Simulation summary

NiCu3(110) slab (space group Pmmm, no. 47), 8.3 Å thick film
functional: PBE
surface energy σ: 1.4 J/m2

Ni2GaSb(100) slab (space group Pmn2_1, no. 31), 7.3 Å thick film
functional: PBE
remark: doubtful: it includes the strain energy of another functional's geometry
surface energy σ: 1.1 J/m2